Simulation summary

With r2SCAN, we obtain for Mg on B's site next to interstitial H in BN in F-43m (charge -2) a mean QTAIM charge q(B) of 3 atoms 3.2 Å from the centre of the defect of 2.20 e and a Bader charge of one N atom 3.6 Å from the defect center of -2.16 e.